Al8NiCoRh6 (I4/mmm, No. 139); DFT (PBEsol); density of electronic states g(E) within roughly 0.4 eV on either side of the Fermi level: 0.380 states/eV per atom; mixing energy relative to Rh3CoAl4 and Rh3NiAl4 in the P4/mmm structure: 2.326 meV atom⁻¹
InZnZr4C2 (P-6m2, No. 187), Ga_Zn, 1/4 substitution; SevenNet-l3i5 (machine-learned potential); substitution energy E_sub: -0.69 eV